Calculated properties

a single Fe atom adsorbed on clean TiN(100) (unreacted with the surface) was studied in r2SCAN+rVV10 (remark: this method missed its lab check), where its binding energy against the free atom (positive if bound) equals 2.59 eV.